DFT results

gas-phase reaction Si(NHiPr)(NMe2)3 → SiH(NMe2)3 + HN=CMe2; CCSD(T)//PBE0-D3(BJ) (remark: not checked against measurements); reaction enthalpy change, ΔH$_{rxn}$ (298 K) 149.1 kJ/mol
tin-doped 4H-SiC (P6_3mc) containing 1.3×10²¹ cm⁻³ of substitutional Sn_C (2.78% of that sublattice), periodic array of neutral dopants, site beside 4 Si (hexagonal), at the undoped r2SCAN lattice, site symmetry 3m, no spin-orbit coupling; TASK on r²SCAN geometries (remark: not checked against measurements; another form is close in energy, and other methods may prefer it); free carriers per dopant in the host bands 0.00
[In(HS)(H$_{2}$O)$_{5}$]²⁺(aq), octahedral, singlet; ligand, in any protonation state: sulfide; B3LYP-D4/C-PCM with 12 explicit outer waters; mean bond length from In to HS 2.498 Å; d$_{avg}$(In–OH₂) 2.245 Å; count of donated hydrogen bonds to outer-sphere water 10; H-bond count with outer waters (solute as acceptor) 4
an isolated pair of neutral I and Ba atoms, lowest electronic state found, relative to the separate atoms; scalar-relativistic ωB97M-V (remark: not checked against measurements); interaction energy at a separation of 1.4 Å 86.62 eV; interaction energy at a separation of 1.5 Å 62.57 eV; interaction energy at a separation of 1.6 Å 45.70 eV; interaction energy at a separation of 1.8 Å 22.92 eV; interaction energy at a separation of 2 Å 10.28 eV; interaction energy at a separation of 2.2 Å 3.419 eV
Si(100)-(2×1), with one OH and one H on each dimer, and every OH on the same side of the row, Cl atom (bonded to Hf; one of 4 alike) of intact adsorbed HfCl4, coverage 0.85 per nm²; HSE06 ΔSCF on r²SCAN+rVV10 geometries (remark: not checked against measurements); Cl 2p3/2 binding energy minus that of Cl bonded to Hf in gaseous HfCl$_{4}$ -3.18 eV
an adlayer of IrCp on Al/Ir-terminated IrAl(110), 1.79 nm² cell; rev-vdW-DF2 (remark: not checked against measurements); E$_{form}$ per adsorbate (mean, 0.6 nm⁻², reference states Ir(s), CH$_{4}$(g), H$_{2}$(g)) 5.36 eV; E$_{form}$ per adsorbate (mean, 1.1 nm⁻², reference states Ir(s), CH$_{4}$(g), H$_{2}$(g)) 5.45 eV; E$_{form}$ per adsorbate (mean, 1.7 nm⁻², reference states Ir(s), CH$_{4}$(g), H$_{2}$(g)) 5.48 eV; E$_{form}$ per adsorbate (mean, 2.2 nm⁻², reference states Ir(s), CH$_{4}$(g), H$_{2}$(g)) 5.51 eV; E$_{form}$ per adsorbate (mean, 2.8 nm⁻², reference states Ir(s), CH$_{4}$(g), H$_{2}$(g)) 5.54 eV; E$_{form}$ per adsorbate (mean, 3.4 nm⁻², reference states Ir(s), CH$_{4}$(g), H$_{2}$(g)) 5.60 eV
GeSi3 (P-4m2), interstitial Mg, an ordered alloy, with the pure elements as reservoirs; r²SCAN with HSE06 band edges (remark: a lower state may be missing; not checked against measurements); defect formation energy at mid-gap 1.77 eV; energetically most favorable charge state, Fermi level halfway between VBM and CBM 2 e
Ni2Si (Pnma), interstitial Ni; r²SCAN + transition-state theory with r²SCAN vibrations (remark: this method missed its lab check on diffusion in compounds); log10(D$_{defect}$,c / cm² s⁻¹) at 300 °C -4.8
reactant complex (RC) for the ligand-exchange reaction RhCl(PF3)2 + SiH3N(CH3)2 → Rh(N(CH3)2)(PF3)2 + SiH3Cl in the gas phase, singlet spin state; PW6B95-D3(BJ)//ωB97X-D3(BJ) (remark: not checked against measurements); enthalpy relative to the separated reactants at 298 K -120.0 kJ/mol
isolated slab with 6 metal-atom layers built from bulk P21/c HfO$_{2}$ in the (010) orientation, with 2 × (O added as a peroxide) on each face per 26 Å² cell; r²SCAN+rVV10 (remark: not checked against measurements); average cation Bader charge in cation layer 1 from the surface (averaged over both surfaces) 2.63 e; average cation Bader charge in cation layer 2 from the surface (averaged over both surfaces) 2.65 e; average cation Bader charge in cation layer 3 from the surface (averaged over both surfaces) 2.65 e
[Ru(H$_{2}$O)$_{6}$]³⁺(aq) + C$_{4}$H$_{4}$O$_{5}$²⁻(aq) ⇌ [Ru(C$_{4}$H$_{4}$O$_{5}$)(H$_{2}$O)$_{4}$]⁺(aq) + 2 H$_{2}$O, ligand, in any protonation state: L-malate; PBE0-D3(BJ)/SMD//B3LYP-D4 with 12 explicit outer waters (remark: the same calculation in ωB97M-V/SMD missed its lab check; the method's mean absolute error on like measurements is 2.2 log units); log K for binding at 25 °C 13.5
the reaction CCHCHCO* → CCHCHC* + O* on Ni(111); RPBE//rev-vdW-DF2; intrinsic activation energy of the surface step, from the adsorbed reactant 1.24 eV
interstitial H in amorphous In-Ga-Zn oxide (In:Ga:Zn = 4:1:1), 174-atom sample no. 6; r²SCAN + transition-state theory (remark: a learned potential made the glass; the activation energy is too high, to judge by measurements); log10 D (cm²/s) at 100 °C, q = +1 -19.2; log10 D (cm²/s) at 200 °C, q = +1 -15.2; log10 D (cm²/s) at 300 °C, q = +1 -12.7; log10 D (cm²/s) at 400 °C, q = +1 -10.9
amorphous Si2N2O, reaction Si-N + NH3 → Si-NH2 + H-N of one molecule with one Si-N bond, at one 1.69 Å bond picked as typical, with the attacked Si bonded to 1 O and 3 N, and the leaving N to 3 Si at angles of 90° and 156° to the bond, with the molecule beside it, before it reacts; r²SCAN+rVV10 (remark: a learned potential made the glass); Si(attacked)–N(leaving) distance 1.73 Å; distance of the molecule's nitrogen atom from the attacked silicon atom 2.02 Å; interatomic distance between the reacting molecule's N and the migrating H 1.02 Å; d(N_leaving–H_transferred) 2.55 Å
H-terminated Ge(001)-(2×1) except at the reaction site, reaction H2Se(g) → SeH* + H* (dissociative adsorption) at the two atoms of one dimer (bare Ge and bare Ge), 2.56 nm² cell; RPBE//r²SCAN+rVV10 (remark: r2SCAN+rVV10 missed its lab check on barriers); activation barrier relative to the adsorbed state 0.15 eV; ΔE‡ measured from the infinitely separated reactants -0.12 eV; activation energy of the reverse reaction 1.23 eV
Sr-Sn co-doped wurtzite GaN with 25% Sr and 25% Sn on the cation sites, stress-free, one quasi-random Ga24Sr12Sn12N48 cell, lowest unconstrained path found for polarization reversal in 48 formula units; r²SCAN+rVV10 (remark: not checked against measurements; a structure has almost no gap, so the k-mesh may be too coarse); energy barrier for polarization reversal 41.2 meV per formula unit